{"compound": "SrNiCu4(201)", "space_group": "Cmmm, No. 65", "system": "spin-unpolarized", "method": "DFT (r2SCAN)", "workfunction [eV]": 3.43}
{"compound": "Cu3Ti2Ta2O12", "space_group": "Pn-3", "system": "(100) surface", "method": "r2SCAN+U", "specific surface energy [J m-2]": 1.19}
{"compound": "WNiPd", "space_group": "Pmmn, No. 59", "system": "neutral V_Ni", "method": "DFT (r2SCAN)", "total magnetic moment change ΔM upon vacancy formation [μB]": 0.00}
{"compound": "ErCuGe", "space_group": "P6_3mc, No. 186", "method": "DFT (r2SCAN)", "calculated density [g/cc]": 9.24, "E_compound − E_competing phases [meV atom⁻¹]": -61, "DOS at the Fermi level [per eV per atom]": 0.12}
{"compound": "IrIn2", "space_group": "Fddd, No. 70", "method": "DFT (r2SCAN)", "shear modulus of elasticity [GPa]": 37, "Young's modulus (Y) [GPa]": 100}
{"compound": "Ti29N35(001)", "space_group": "P-1, No. 2", "system": "slab: large", "method": "RPBE", "H adsorption energy (RPBE) [eV]": -0.64, "Cl adsorption energy (RPBE) [eV]": -0.73, "RPBE adsorption energy of H relative to that of Cl [eV]": 0.09}
{"compound": "Li4CdGe2TeSe6", "space_group": "Cc, No. 9", "method": "r2SCAN+rVV10", "calculated density [g/cc]": 4.22, "E_compound − E_competing phases [meV atom⁻¹]": 7, "cohesive energy [eV/atom]": 3.31}
{"compound": "Cs2TlBiS3", "space_group": "P-1, No. 2", "method": "r2SCAN+rVV10", "calculated minimum direct band gap [eV]": 2.21}